First-principles data

Compound	Space group	Case	Theory	Remark	Result
CoO	R3m	-3% biaxial strain in the (0001) plane, other dimensions held	MACE-MPA-0 (machine-learned potential)	doubtful	strain energy E_s 25.00 meV/atom; mean in-plane stress σ_∥ (positive = tensile) -10.93 GPa
In2PSb	R3m	+1.6% biaxial strain in the (11-20) plane, other dimensions held	PET-OMAD-S (machine-learned potential)	-	strain energy E_s 5.428 meV/atom; mean in-plane stress σ_∥ (positive = tensile) 1.750 GPa
HfSi2N4	R3m	-3% biaxial strain in the (11-20) plane, other dimensions held	MACE-MPA-0 (machine-learned potential)	-	strain energy E_s 20.85 meV/atom; mean in-plane stress σ_∥ (positive = tensile) -11.47 GPa
TiHfSr3O7	I4mm	-2.4% biaxial strain in the (001) plane	PBEsol	-	strain energy E_s 17.39 meV/atom; mean in-plane stress σ_∥ (positive = tensile) -8.754 GPa
InS	-	sheet, -1.5% uniaxial strain in its plane, at right angles to a shortest lattice vector	PBEsol	-	strain energy E_s 1.619 meV/atom; uniaxial membrane stress (negative in compression) -0.876 N/m
CuI	-	isolated sheet, +3% uniaxial strain in its plane, at right angles to a shortest lattice vector, other dimensions held	PBEsol+D3(BJ)	-	strain energy E_s 3.711 meV/atom; uniaxial membrane stress (negative in compression) 1.103 N/m
Al3Ga2InN6	Cm	+6.75% shear strain between [010] and [100]	PET-OMat-S (machine-learned potential)	-	strain energy E_s 15.48 meV/atom; tangential stress 6.140 GPa
Al2NiPt	Pmn2_1	-2% biaxial strain in the (100) plane	SevenNet-0 (machine-learned potential)	-	strain energy E_s 5.573 meV/atom; mean in-plane stress σ_∥ (positive = tensile) -3.274 GPa